DFT results

According to PET-OMat-S (machine-learned potential), CoRuSi₂ [P2₁, No. 4] (under +2.4% shear between [010] and [100]) has an energy relative to the unstrained cell of 2.366 meV/atom and a shear stress of 2.593 GPa.

According to MEAM (force field), α-Ti (under biaxial strain of +1.6% in the (0001) plane) has an energy relative to the unstrained cell of 5.055 meV/atom and a mean in-plane stress, positive in tension of 2.781 GPa.

At the PBEsol level, Ge7Si9 [Pm] (-2.4% biaxial strain in the (010) plane) (remark: doubtful) shows an energy relative to the unstrained cell of 14.40 meV/atom.

According to PET-MAD-S 1.6 (machine-learned potential), TiZrPb₂O₆ [P4mm, No. 99] (uniaxial strain ∥ [110]: -2%) has an energy relative to the unstrained cell of 2.829 meV/atom and a uniaxial stress, positive in tension of -3.254 GPa.

At the PET-OMAD-S (machine-learned potential) level, ordered Sr₅Ge₁.₅Si₁.₅ [F222, No. 22] (under biaxial strain of +3% in the (100) plane) shows an energy relative to the unstrained cell of 12.32 meV/atom and a mean in-plane stress, positive in tension of 1.999 GPa.

According to LDA, Ge2Bi2Te5 [R3m] (+2.25% biaxial strain in the (0001) plane, other dimensions held) has an energy relative to the unstrained cell of 9.274 meV/atom and a mean in-plane stress, positive in tension of 2.064 GPa.

At the PBEsol level, ordered Cs₀.₂₅Rb₀.₇₅H [Pm3̄m, No. 221] (uniaxial strain ∥ [110]: -0.75%) shows an energy relative to the unstrained cell of 0.115 meV/atom and a uniaxial stress, positive in tension of -0.142 GPa.

At the AM05 level, LaKC₂O₆ [Cm, No. 8] (under biaxial strain of -1.5% in the (001) plane) shows an energy relative to the unstrained cell of 1.722 meV/atom and a mean in-plane stress, positive in tension of -1.366 GPa.